Ca3SbN [Cmcm], (130) face / DFT-r2SCAN / vacuum work function 2.70 eV
Zr4Ti2TaMoSe16 [C2/m] / r2SCAN+rVV10 / formation energy -1.27 eV atom⁻¹
Sr3ScIrO6 [R-3c] / DFT-r2SCAN / mean atomic volume 13.7 Å^3/atom
HgPtS2 [P21/c] / DFT-r2SCAN / net spin moment 0.00 Bohr magnetons per atom
ordered ScHf0.75Zr0.25Fe4 [Cmm2], (001) face / DFT-r2SCAN / surface formation energy 2.28 J m-2
Mn2ZnC [P63/mmc], (20-21) face / DFT-r2SCAN / surface formation energy 1.61 J m-2
V5Mn4Fe2 [I4/mmm] / DFT-r2SCAN / ρ 6.84 g cm⁻³ / energy above the convex hull of competing phases -2 meV atom⁻¹ / cohesion energy 4.35 eV atom⁻¹ / DOS at E_F 0.40 per eV per atom
Ti2ZnO [P63/mmc] / DFT-r2SCAN / compression modulus 155 GPa